Simulation summary

[mBEEF] Ba2YAuO6 (space group #225), neutral Y monovacancy (V_Y), 40 atoms per supercell: theoretical widest gap in the density of states around E_F = 1.671 eV, theoretical energy of the lowest unoccupied state relative to the highest occupied state = 0.000 eV
[r²SCAN0] Fr2MgS2 (space group #72), neutral interstitial Mg (Mg_i), 30 atoms per supercell (remark: doubtful): theoretical widest gap in the density of states around E_F = 2.295 eV